Calculated properties

With PBEsol, we obtain for Li4FeP2 (space group Immm) a cell volume per atom of 20.6 Å^3/atom.